Simulation summary

gaseous AlH2(OH) (name: dihydrido(hydroxo)aluminium) was studied in binary-encounter-Bethe (BEB) theory on Hartree-Fock orbitals with an ωB97M-V threshold (remark: this method missed its lab check), where its peak total electron-impact ionization cross section equals 5.38 Å².